DFT results

1. the gas-phase oxygen transfer IrCp + N2O → IrOCp + N2: r²SCAN-D4//ωB97X-D3(BJ) (remark: the same calculation in ωB97M-V missed its lab check on activation energies; strong spin-orbit coupling is left out) enthalpy of activation at 298 K (triplet pathway, from separated reactants) -139.3 kJ/mol